Formula	Case	Theory	Remark	Electron affinity (from the bulk band edge, face with the higher vacuum level) [eV]	Electron affinity (from the bulk band edge, face with the lower vacuum level) [eV]
a free-standing (110) film of 6 cation layers cut from tetragonal (P42/nmc) HfO2	indexed on a 3.6 × 3.6 × 5.2 Å cell, with 1 H2O taken up on each face per 26 Å² cell	r²SCAN+rVV10	not checked against measurements; it may have no barrier to the lower form; sensitive to the arrangement of H; only metastable; the k-mesh can miss a band edge	2.16	2.14